DFT results

| compound | symmetry | system | theory | remark | result |
|---|---|---|---|---|---|
| amorphous oxide of In and Ga in the atomic ratio 1:5 | - | Ga atom (with a share of the trapped electrons; neighbours O at 1.85, 1.86 and 1.90 Å; nearest metal In at 2.60 Å; 3.16 Å from the defect) at interstitial H (charge -1; as a hydroxyl; nearest metals Ga at 2.6 Å, In at 2.7 Å, Ga at 2.8 Å, Ga at 2.9 Å and Ga at 3.2 Å) | r2SCAN ΔSCF | not checked against measurements; a learned potential made the glass; metals trap two of the electrons, and in HSE06 such forms are almost never as stable as charge +1; includes a lasting rearrangement of the glass; without the cell's charged background, about 0.2 eV higher per unit of positive charge | E_B(Ga 2p) − ⟨E_B(Ga 2p, defect-free film)⟩ -0.85 eV |
| CHOH adsorbate on Rh(111) predosed with 1.3 hfac per square nanometre | - | 1.57 nm² cell, hfac: hexafluoroacetylacetonate | r2SCAN+rVV10//rev-vdW-DF2 | the same calculation in rev-vdW-DF2 missed its lab check on clean surfaces; the slab's lower magnetic state isn't used; the clean surface's cell may differ in width | ΔΔE_ads vs. clean surface (positive = weaker binding) -0.28 eV |
| elementary step Si2H6* → 2 SiH3* on a NbSi2(10-12) slab with Si termination and 3.9 N(CH3)2/nm² precoverage | - | simulation cell of 1.53 nm² in the surface plane | harmonic transition-state theory on RPBE//rev-vdW-DF2 | the layer rearranges into a higher form than its reference, and a lower one may exist; an earlier saddle may be higher | log10 k_b (s⁻¹ per site, unit coverages) at 300 °C 7.0; log₁₀ of the reaction probability per gas-surface collision at 300 °C, without blocking by the layer -18.2 |
| uncoated NiAl(110) substrate | - | ordered monolayer of the amine C6H7N (R-NH2 → RNH2*, R = phenyl), molecular coverage 4.33 nm⁻², 2 per periodic cell | r2SCAN+rVV10 on rev-vdW-DF2 geometries | this kind of calculation missed its lab check; such changes were mostly too negative | work function shift relative to the uncoated surface -2.26 eV |
| GaAs | F-43m | Ti on Ga's site at the As core of the 90° Shockley partial, Burgers vector 1/6⟨112⟩, line along ⟨110⟩, glide plane (111), core structure: glide set, with the double-period reconstruction, one defect per 16.0 Å of line | HSE06 on r2SCAN geometries | not checked against measurements | most stable charge state at the dislocation core with the Fermi level at mid-gap -1 e; ground-state charge of the defect in bulk material away from the dislocation, E_F at the middle of the band gap 0.00 e; Fermi level above the bulk VBM at which the defect in the bulk changes between charge states +1 and 0 0.29 eV; Fermi level above the bulk VBM at which the defect in the bulk changes between charge states 0 and -1 1.17 eV |
| cubic boron nitride | - | substitutional vanadium impurity at the B site, charge 0, spin 1, about Td symmetry, nucleus: B with 4 N at 1.56 Å, 3.61 Å from the atom with the most spin, mean of 6 alike | DD-PBE0 on HSE06 geometries | - | ¹¹B isotropic HFCC 0.12 MHz; ¹¹B anisotropic hyperfine constant b (A∥ = a + 2b) 0.57 MHz; ¹¹B quadrupolar coupling constant C_Q -0.05 MHz; Voronoi atomic spin population ρ 0.000 electrons |
| Co(tmeda)Cl2* + H* → Co(tmeda)Cl* + HCl* on the Co(0001) surface | - | tmeda: tetramethylethylenediamine | optB88-vdW//rev-vdW-DF2 | this method puts whole depositions too far uphill; a bond is so stretched that an adsorbate may be little more than its pieces; a pose with a barely broken bond is lower | energy of reaction with all species adsorbed separately 1.73 eV |
| β-Si3N4(0001) with 6.0 NH2 and 6.0 NH per nm² | - | band of the antisymmetric N-H stretch of weakly hydrogen-bonded NH2 bonded to Hf and Si (one mode per cell) at the reacting site before the step N-HfCl2(NH2)* + NH3 → N-HfCl(NH2)2* + HCl (earlier: HfCl4 binds at N-H and loses Cl as HCl, then NH3 replaces the grafted group's Cl with NH2, releasing HCl), 1.5 nm² cell | rev-vdW-DF2 | - | average length of the stretching bonds 1.022 Å |
| pristine Pt(111) | - | C atom (in C2H5Ga; bonded to 3 H and C) of reacted GaEt3 (split into C2H5Ga (on Pt) and 2 × C2H5 (on Pt)), adsorption density 0.94 nm⁻² | PBEsol ΔSCF on r2SCAN+rVV10 geometries | its lab check passed, but had no case like this; other products may be lower; a charge-transfer final state, so the main line may lie higher | C 1s binding energy (referenced to the Fermi level, calibrated to one measured line) 284.47 eV |
| NbP | I41md | free-standing 0.66 nm thick (112) film, 6 atomic layers, unlike faces with the top one Nb-terminated, with 3.4 Cl atoms/nm² adsorbed in an ordered layer on the top face | r2SCAN | magnetic here, unlike the bulk, perhaps spuriously; functionals differ widely on its moments | largest atomic moment, m_max 0.46 μB; lowest signed atom-resolved magnetic moment (positive along the largest moment) -0.02 μB; signed sum of atomic magnetic moments in the 13-atom cell 0.93 μB |
| sinoite (disilicon dinitride oxide) | - | substitutional Cr impurity at the Si site (CrSi), charge 0, spin 1, about C1 symmetry, nucleus: Si with 1 O at 1.62 Å and 3 N at 1.71 to 1.73 Å, 2.98 Å from the atom with the most spin, mean of 3 alike | HSE06 | - | Voronoi atomic spin population ρ 0.007 electrons; s contribution to the site's PAW-sphere spin magnetisation 0.002 electrons; p-projected spin magnetization within the atom's PAW sphere 0.004 electrons; d-projected spin magnetization within the atom's PAW sphere 0.001 electrons |
| clean Ge(001)-2×1, strained by −3.0% in its plane | - | neutral Al atom on Ge's site, 1.20 nm² cell | r2SCAN+rVV10 | - | average length of the bonds to the host lattice formed by aluminum in the topmost atomic plane 2.50 Å; mean Al–host bond distance with Al in the 2nd atomic layer 2.49 Å; mean bond length of Al to its host neighbors in the third layer, inter-row site 2.45 Å; average Al bond length to host neighbours, layer 3 (under a dimer row) 2.68 Å; mean bond length of Al to its host neighbors in the fourth layer, inter-row site 2.44 Å; d̄(Al–host), fourth layer, under-row site 2.43 Å |